{"compound": "BCl3 adsorbed on β-Si3N4(0001) with 6.0 Cl and 6.0 NH per nm²", "system": "coverage 0.67 per nm², intact", "method": "rev-vdW-DF2//r2SCAN+rVV10", "remark": "not checked against measurements", "adsorption energy, negative when adsorption is favourable [eV]": -0.25}
{"compound": "TiI4 adsorbed on Al-terminated Al3Ti(110) precovered with 5.7 C2H5 per nm²", "system": "1.4 nm² cell", "method": "rev-vdW-DF2", "remark": "this method missed its lab check on clean surfaces", "surface binding energy of the adsorbate, Eb (negative if bound) [eV]": -0.48}
{"compound": "adsorbed NH3 on the mixed Ru/Si-terminated (110) surface of CsCl-type RuSi with a precoverage of 6.2 N atoms per nm²", "system": "0.97 nm² cell", "method": "RPBE//rev-vdW-DF2", "remark": "the same calculation in rev-vdW-DF2 missed its lab check on clean surfaces; the surface itself rearranges", "surface binding energy of the adsorbate, Eb (negative if bound) [eV]": -0.79, "change in adsorption energy relative to the clean surface (positive = weaker binding) [eV]": -0.28}
{"compound": "N2O adsorbed on Ru(0001) with a precoverage of 2.9 CH2CHCH2 nm⁻²", "system": "1.02 nm² cell", "method": "r2SCAN+rVV10//rev-vdW-DF2", "remark": "the same calculation in rev-vdW-DF2 missed its lab check on clean surfaces", "surface binding energy of the adsorbate, Eb (negative if bound) [eV]": -1.80}
{"compound": "N-precovered Ir(111) (5.8 N per nm²) with adsorbed H2", "system": "1.03 nm² cell", "method": "r2SCAN+rVV10//rev-vdW-DF2", "remark": "the same calculation in rev-vdW-DF2 missed its lab check on clean surfaces; a stray imaginary mode, so a lower structure may lie near", "surface binding energy of the adsorbate, Eb (negative if bound) [eV]": -0.09, "change in adsorption energy relative to the clean surface (positive = weaker binding) [eV]": -0.04}
{"compound": "atomic N adsorbed on hydroxylated MgO(111), with 13.1 bridging OH per nm²", "system": "coverage 1.09 per nm²", "method": "RPBE-D3//r2SCAN+rVV10", "remark": "not checked against measurements; at best metastable, as a reacted form is lower in r2SCAN+rVV10", "adsorption energy, negative when adsorption is favourable [eV]": -0.15, "adsorption energy using one-half the total energy of free N2 as the zero [eV]": 4.91}
{"compound": "adsorbed NO on Mo(110) (cyclopentadienyl precoverage 2.3 nm⁻²)", "system": "1.75 nm² cell", "method": "rev-vdW-DF2", "remark": "this method missed its lab check on clean surfaces", "surface binding energy of the adsorbate, Eb (negative if bound) [eV]": -3.96}
{"compound": "NbF5 adsorbed on the N(CH3)2-precovered Si-terminated NbSi2(10-12) surface (3.3 N(CH3)2/nm²)", "system": "1.53 nm² cell", "method": "optB88-vdW//rev-vdW-DF2", "remark": "the same calculation in rev-vdW-DF2 missed its lab check on clean surfaces; the surface itself rearranges; an adsorbed state may be short-lived; the search may have missed a lower arrangement of the layer", "surface binding energy of the adsorbate, Eb (negative if bound) [eV]": -1.06}
{"compound": "cyclo[CH2CH2CH2CH2CH2] adsorbed on Al/Cu-terminated θ-CuAl2(101)", "method": "RPBE//rev-vdW-DF2", "remark": "the same calculation in rev-vdW-DF2 missed its lab check", "surface binding energy of the adsorbate, Eb (negative if bound) [eV]": 0.19, "formation energy relative to CH4(g) and H2(g) [eV]": 4.30}
{"compound": "SiHMe3 adsorbed on Si(111), with one Cl on each top Si atom", "system": "coverage 0.87 per nm², intact", "method": "ωB97M-V//r2SCAN+rVV10", "remark": "not checked against measurements", "adsorption energy, negative when adsorption is favourable [eV]": -0.33}
{"compound": "adsorbed BCl3 on graphite(0001)", "system": "coverage 0.77 per nm², intact", "method": "r2SCAN+rVV10", "remark": "not checked against measurements", "adsorption energy, negative when adsorption is favourable [eV]": -0.42}
{"compound": "SiH3N(CH3)2 adsorbed on Si-terminated MnP-type RhSi(011) (axes b < a < c) precovered with 3.8 CH2CHCH2 per nm²", "system": "1.58 nm² cell", "method": "r2SCAN+rVV10//rev-vdW-DF2", "remark": "the same calculation in rev-vdW-DF2 missed its lab check on clean surfaces; the layer rearranges into a higher form than its reference, and a lower one may exist; an adsorbed state may be short-lived; it may split as it lands; the layer has a lower arrangement that the search missed", "surface binding energy of the adsorbate, Eb (negative if bound) [eV]": -0.85, "change in adsorption energy relative to the clean surface (positive = weaker binding) [eV]": 1.14}
{"compound": "CHF3 adsorbed on hydroxylated monoclinic HfO2(001) with 7.6 × 10¹⁴ bridging OH per cm²", "system": "coverage 0.95 per nm², intact", "method": "HSE06-D3//r2SCAN+rVV10", "remark": "not checked against measurements", "adsorption energy, negative when adsorption is favourable [eV]": -0.37}
{"compound": "pyridine adsorbed on bare monoclinic ZrO2(001)", "system": "coverage 0.93 per nm², intact", "method": "r2SCAN+rVV10", "remark": "the surface is metastable, as it has a lower form; a bond of the surface opens", "adsorption energy, negative when adsorption is favourable [eV]": -2.00}
{"compound": "NH2 on clean Re(0001)", "system": "coverage 0.95 per nm², intact", "method": "rev-vdW-DF2", "remark": "the same calculation in r2SCAN+rVV10 missed its lab check", "adsorption energy, negative when adsorption is favourable [eV]": -3.38}
{"compound": "SiH(NMe2)3 adsorbed on bare wurtzite ZnO(10-10)", "system": "coverage 0.75 per nm², intact", "method": "ωB97M-V//r2SCAN+rVV10", "remark": "not checked against measurements; partly dissociated, with a bond stretched by over 18%; at best metastable, as a reacted form is lower in r2SCAN+rVV10", "adsorption energy, negative when adsorption is favourable [eV]": -2.53}
{"compound": "Co(CH2CHCH2)(CO)3 on the Co-precovered (20.5 atoms nm⁻²), Co/Si-terminated CoSi(100) surface", "system": "1.56 nm² cell", "method": "optB88-vdW//rev-vdW-DF2", "remark": "the same calculation in rev-vdW-DF2 missed its lab check on clean surfaces; an adsorbed state may be short-lived; it may split as it lands", "surface binding energy of the adsorbate, Eb (negative if bound) [eV]": -3.88}
{"compound": "adsorbed SiH4 on the silicon-terminated (111) surface of C54-phase TiSi2 already bearing 15.4 fluorine adatoms per square nanometer", "system": "1.36 nm² cell", "method": "optB88-vdW//rev-vdW-DF2", "remark": "the same calculation in rev-vdW-DF2 missed its lab check on clean surfaces; the surface itself rearranges; the layer rearranges into a lower form than its reference; the layer has a lower arrangement that the search missed; may include a further rebuilding of the surface", "surface binding energy of the adsorbate, Eb (negative if bound) [eV]": -0.35}
{"compound": "WOCl4* on Si-terminated tetragonal WSi2(112) with O* preadsorbed at 12.1 nm⁻²", "system": "1.24 nm² cell", "method": "rev-vdW-DF2", "remark": "this method missed its lab check on clean surfaces; the surface itself rearranges; it may split as it lands; may include a further rebuilding of the surface", "surface binding energy of the adsorbate, Eb (negative if bound) [eV]": -1.31}
{"compound": "Rh(Me-amd)(CO)2 adsorbed on Rh(111) precovered with 5.7 NH per nm²", "system": "1.57 nm² cell, Me-amd: N,N'-dimethylacetamidinate", "method": "RPBE//rev-vdW-DF2", "remark": "the same calculation in rev-vdW-DF2 missed its lab check on clean surfaces", "surface binding energy of the adsorbate, Eb (negative if bound) [eV]": -0.26}
{"compound": "AlEt3 adsorbed on fluorinated bixbyite In2O3(111), with 3.4 bridging F per nm²", "system": "coverage 0.56 per nm², intact", "method": "rev-vdW-DF2//r2SCAN+rVV10", "remark": "not checked against measurements; counts from the monomer, though the vapour can be largely dimers; at best metastable, as a reacted form is lower in r2SCAN+rVV10", "adsorption energy, negative when adsorption is favourable [eV]": -1.81}
{"compound": "Al(C2H5)3 adsorbed on Al-terminated γ-TiAl(110) precovered with 8.8 CH3 per nm²", "system": "1.37 nm² cell", "method": "optB88-vdW//rev-vdW-DF2", "remark": "the same calculation in rev-vdW-DF2 missed its lab check on clean surfaces; the surface itself rearranges; the layer has a lower arrangement that the search missed; the search may have missed a lower arrangement of the layer; may include a further rebuilding of the surface; the layer is metastable", "surface binding energy of the adsorbate, Eb (negative if bound) [eV]": -0.84}
{"compound": "Si2Cl6 adsorbed on Si-terminated NiSi2(111) precovered with 15.6 Ni per nm²", "system": "1.15 nm² cell", "method": "RPBE//rev-vdW-DF2", "remark": "the same calculation in rev-vdW-DF2 missed its lab check on clean surfaces", "surface binding energy of the adsorbate, Eb (negative if bound) [eV]": 0.51}
{"compound": "EtSH adsorbed on hydroxylated α-Al2O3(1-102), with 4.1 terminal OH and 4.1 bridging OH per nm²", "system": "coverage 0.82 per nm², intact", "method": "r2SCAN+rVV10", "remark": "not checked against measurements; at best metastable, as a reacted form is lower in r2SCAN+rVV10", "adsorption energy, negative when adsorption is favourable [eV]": -1.19}
{"compound": "adsorbed SiClF3 on Co/Si-terminated CoSi2(110)", "method": "rev-vdW-DF2", "remark": "this method missed its lab check", "surface binding energy of the adsorbate, Eb (negative if bound) [eV]": -0.29, "ΔEf [HF(g)/SiH4(g)/HCl(g)/H2(g) reference] [eV]": -4.93}
{"compound": "CoCp(CO)2 adsorbed on fluorinated anatase TiO2(101), with 5.2 terminal F and 5.2 bridging F per nm²", "system": "coverage 0.86 per nm², intact", "method": "RPBE-D3//r2SCAN+rVV10", "remark": "not checked against measurements; its spin isn't that in which it was relaxed; the gap nearly closes, so it's sensitive to the cell and method", "adsorption energy, negative when adsorption is favourable [eV]": -0.62}
{"compound": "pyridine adsorbed on AlN(0001), with three F for every four top Al atoms", "system": "coverage 1.00 per nm², intact", "method": "r2SCAN+rVV10", "remark": "not checked against measurements; the slab has an unscreened polarization field; a bond of the surface opens", "adsorption energy, negative when adsorption is favourable [eV]": -2.43}
{"compound": "CH3 adsorbed on Al-terminated RuAl(100) precovered with 14.9 Al per nm²", "system": "1.07 nm² cell", "method": "RPBE//rev-vdW-DF2", "remark": "the same calculation in rev-vdW-DF2 missed its lab check on clean surfaces; the layer is metastable", "surface binding energy of the adsorbate, Eb (negative if bound) [eV]": -2.07, "change in adsorption energy relative to the clean surface (positive = weaker binding) [eV]": -0.04}
{"compound": "MoO2Cl2 adsorbed on hydroxylated tetragonal SrTiO3(001), SrO-ended, with 3.3 OH that bridge two Sr and 3.3 lattice OH per nm²", "system": "coverage 0.83 per nm², intact", "method": "rev-vdW-DF2//r2SCAN+rVV10", "remark": "not checked against measurements; the real surface's reconstruction is left out; the surface is metastable, as it has a lower form; at best metastable, as a reacted form is lower in r2SCAN+rVV10", "adsorption energy, negative when adsorption is favourable [eV]": -2.95}
{"compound": "MeOH adsorbed on Ge(111), with one H on each top Ge atom", "system": "coverage 0.80 per nm², intact", "method": "rev-vdW-DF2//r2SCAN+rVV10", "remark": "not checked against measurements", "adsorption energy, negative when adsorption is favourable [eV]": -0.17}
{"compound": "enolic acetylacetone molecule adsorbed on a clean ZrN(100) slab", "system": "coverage 0.73 per nm², intact", "method": "rev-vdW-DF2", "remark": "the same calculation in r2SCAN+rVV10 missed its lab check", "adsorption energy, negative when adsorption is favourable [eV]": -2.64}
{"compound": "Ni(EtCp)2 adsorbed on Al/Ni-terminated NiAl(110) precovered with 1.8 CH3CH(CH2)CH3 per nm²", "system": "1.64 nm² cell", "method": "optB88-vdW//rev-vdW-DF2", "remark": "the same calculation in rev-vdW-DF2 missed its lab check on clean surfaces", "surface binding energy of the adsorbate, Eb (negative if bound) [eV]": -1.46}